First-principles data

Calculations on substitutional molybdenum in diamond cubic Si (1×10^20 uncharged defects per cm³, each with 2 unpaired electrons) with HSE06 (partly with r2SCAN force constants) + T-matrix and Boltzmann transport (remark: the same calculation in r2SCAN missed its lab check; leaves out scattering by the defect's spin or reorientation; from a small supercell, whose images affect the defect strongly) yield a lattice thermal conductivity at 300 K (free paths limited by boundaries to 20 nm) of 13.0 W/(m K), a lattice thermal conductivity at 300 K (free paths limited by boundaries to 100 nm) of 24.2 W/(m K) and a lattice thermal conductivity at 300 K (free paths limited by boundaries to 1000 nm) of 37.0 W/(m K). Calculations on a nitrogen–nitrogen defect pair (N_O–N_O) in α-Al2O3 (ground-state configuration in each charge state) with HSE06 (remark: the supercell may bias an open shell's anisotropy; not checked against measurements) yield a change in formation energy at a hydrostatic volume change of -1.5% (charge +2, Fermi level at the valence band top) of 198 meV, a change in formation energy at a hydrostatic volume change of +1.5% (charge +2, Fermi level at the valence band top) of -197 meV, a change in formation energy at -2% biaxial strain in the (001) plane (charge +2, Fermi level at the valence band top) of 609 meV, a change in formation energy at +2% biaxial strain in the (001) plane (charge +2, Fermi level at the valence band top) of -215 meV, a change in formation energy at -1% strain under uniaxial stress along [100] in the most favourable orientation (charge +2, Fermi level at the valence band top) of 94 meV and a change in formation energy at +1% strain under uniaxial stress along [100] in the most favourable orientation (charge +2, Fermi level at the valence band top) of -64 meV.